Simulation summary

r2SCAN+DMFT at 600 K with a fixed double counting and no 4f levels on trivalent Ce predicts that CeFe2GeC (Cmcm) has a DMFT-calculated linear absorption coefficient for 5000 nm light of 21.3 per μm, a paramagnetic gap from the DMFT optics calculation of 0.0 eV, a conductivity spectral weight from 0 to 0.5 eV in DMFT, normalised to its band-theory value of 91 %, a reflectivity at 5000 nm (DMFT) of 79 % and a DMFT solar absorptance of a flat surface of 46.4 %.